DFT results

Crystal  Space group  Case  Theory  Remark  Result
CuAlW2O8  C2/c  -  GGA-PBEsol  -  mean atomic volume 10.4 Å3/atom
ordered TiPtSn0.25Si0.75  P-43m  -  PET-OMAD-S (machine-learned potential)  -  bulk modulus 163 GPa
silver orthophosphate  P-3m1  +1% [11-20] uniaxial strain, lateral dimensions fixed  PET-OMAD-S (machine-learned potential)  -  min. optical phonon freq. at Γ (imag. as negative) 49.16 cm^-1
MoGe  P2_13  -  vdW-DF-cx  -  mean atomic volume 15.4 Å3/atom
Ti3MoIn2  P4/mmm  -  PET-MAD-S 1.6 (machine-learned potential)  -  bulk modulus 104 GPa
ordered Cd0.25Zn0.75S0.75Te0.25  P3m1  +1.5% [1-100] uniaxial strain, lateral dimensions fixed  DD-r2SCANH  -  calculated lowest direct bandgap 1.532 eV
ordered MnGeS0.5Te1.5  R3m  -  r²SCAN  not the ground state  formation energy from the elements -0.31 eV/atom
NiAu  P4/nmm  at 6 GPa  EAM (force field)  -  min. optical phonon freq. at Γ (imag. as negative) 84.78 cm^-1